Computed values

| Compound | Space group | Case | Method | Electron DP constant [eV] |
|---|---|---|---|---|
| Na2AuBi | Cmcm | temperature: 600, bands: hse06, carriers: electrons, doping: 19 | strained cells' levels (r²SCAN, without spin-orbit coupling) | 1.9 |
| ordered Cd0.5Zn0.5Sb | Pca2_1, no. 29 | temperature: 600, bands: hse06, carriers: electrons, doping: 19 | strained cells' levels (r²SCAN, without spin-orbit coupling) | 1.8 |
| KTlIn2TeSe3 | C2, no. 5 | temperature: 600, bands: hse06, carriers: electrons, doping: 19 | strained cells' levels (r²SCAN, without spin-orbit coupling) | 1.7 |
| palladous bromide | R-3, no. 148 | - | strained cells' levels (r²SCAN, without spin-orbit coupling) | 0.4 |
| Mg4GeO6 | R-3m | temperature: 300, bands: hse06, carriers: electrons, doping: 19 | strained cells' levels (r²SCAN, without spin-orbit coupling) | 4.9 |
| PbGe2Te3 | P3m1 | temperature: 900, bands: hse06, carriers: electrons, doping: 19 | strained cells' levels (r²SCAN, without spin-orbit coupling) | 3.1 |
| demicheleite-(I) (BiSI) | Pnma | temperature: 900, bands: hse06, carriers: electrons, doping: 19 | strained cells' levels (r²SCAN, without spin-orbit coupling) | 1.8 |
| diantimony tritelluride | P-3m1, no. 164 | temperature: 600, bands: hse06, carriers: electrons, doping: 19 | strained cells' levels (r²SCAN, without spin-orbit coupling) | 3.1 |
| BeZnSb4 | P41 | temperature: 600, bands: hse06, carriers: electrons, doping: 19 | strained cells' levels (r²SCAN, without spin-orbit coupling) | 0.8 |
| As2Te2Se | P2_1/c, no. 14 | temperature: 600, bands: hse06, carriers: electrons, doping: 19 | strained cells' levels (r²SCAN, without spin-orbit coupling) | 1.6 |
| α-aluminum(III) oxide | - | temperature: 300, bands: hse06, carriers: electrons, doping: 19 | strained cells' levels (r²SCAN, without spin-orbit coupling) | 11.5 |
| K2CdSn | Cmcm | temperature: 600, bands: hse06, carriers: electrons, doping: 19 | strained cells' levels (r²SCAN, without spin-orbit coupling) | 1.8 |
| Zn2Sn3Te5 (zinc tin telluride) | R3m, no. 160 | temperature: 600, bands: hse06, carriers: electrons, doping: 19 | strained cells' levels (r²SCAN, without spin-orbit coupling) | 3.5 |
| AgCu3O2 | R-3m | temperature: 600, bands: hse06, carriers: electrons, doping: 19 | strained cells' levels (r²SCAN, without spin-orbit coupling) | 4.2 |
| Mg3AsP | P3m1, no. 156 | temperature: 900, bands: hse06, carriers: electrons, doping: 19 | strained cells' levels (r²SCAN, without spin-orbit coupling) | 2.6 |
| La6MoO12 | R-3 | - | strained cells' levels (r²SCAN, without spin-orbit coupling) | 1.5 |
| Ba2ZnTeO6 | Fm-3m, no. 225 | temperature: 300, bands: hse06, carriers: electrons, doping: 19 | strained cells' levels (r²SCAN, without spin-orbit coupling) | 6.4 |
| Na6LaSb3 (sodium lanthanum antimonide) | R-3m, no. 166 | temperature: 900, bands: hse06, carriers: electrons, doping: 19 | strained cells' levels (r²SCAN, without spin-orbit coupling) | 1.2 |
| CdGaSbS | Pmn2_1, no. 31 | temperature: 900, bands: hse06, carriers: electrons, doping: 19 | strained cells' levels (r²SCAN, without spin-orbit coupling) | 6.1 |
| W5MoTe12 (tungsten molybdenum telluride) | P-62m, no. 189 | temperature: 900, bands: hse06, carriers: electrons, doping: 19 | strained cells' levels (r²SCAN, without spin-orbit coupling) | 2.7 |
| IGZO | Imma, no. 74 | temperature: 300, bands: hse06, carriers: electrons, doping: 19 | strained cells' levels (r²SCAN, without spin-orbit coupling) | 6.0 |
| Zn2InSbO6 | R3, no. 146 | temperature: 300, bands: hse06, carriers: electrons, doping: 19 | strained cells' levels (r²SCAN, without spin-orbit coupling) | 6.5 |
| Ba3GaN3 | P21/c | temperature: 900, bands: hse06, carriers: electrons, doping: 19 | strained cells' levels (r²SCAN, without spin-orbit coupling) | 1.8 |
| Ba2GeAs2P2 | I212121 | temperature: 600, bands: hse06, carriers: electrons, doping: 19 | strained cells' levels (r²SCAN, without spin-orbit coupling) | 2.0 |
| Zn2AuGaTe4 (zinc gold gallium telluride) | I-42m, no. 121 | temperature: 900, bands: hse06, carriers: electrons, doping: 19 | strained cells' levels (r²SCAN, without spin-orbit coupling) | 7.3 |
| Ag2PdO3 (silver palladium oxide) | R32, no. 155 | temperature: 900, bands: hse06, carriers: electrons, doping: 19 | strained cells' levels (r²SCAN, without spin-orbit coupling) | 3.9 |
| Tl2InGaTe4 (thallium indium gallium telluride) | P4/nbm, no. 125 | - | strained cells' levels (r²SCAN, without spin-orbit coupling) | 1.5 |
| NbTeI3 | P2/c, no. 13 | temperature: 600, bands: hse06, carriers: electrons, doping: 19 | strained cells' levels (r²SCAN, without spin-orbit coupling) | 0.7 |
| YScTe2Se2 | P-1, no. 2 | temperature: 600, bands: hse06, carriers: electrons, doping: 19 | strained cells' levels (r²SCAN, without spin-orbit coupling) | 4.3 |
| BaAgScTe3 (barium silver scandium telluride) | Pnma, no. 62 | temperature: 600, bands: hse06, carriers: electrons, doping: 19 | strained cells' levels (r²SCAN, without spin-orbit coupling) | 1.2 |
| GeSiSe3 | C2/m, no. 12 | - | strained cells' levels (r²SCAN, without spin-orbit coupling) | 3.3 |
| BaAc3Co3NiC8 | P4_1, no. 76 | temperature: 600, bands: hse06, carriers: electrons, doping: 19 | strained cells' levels (r²SCAN, without spin-orbit coupling) | 0.8 |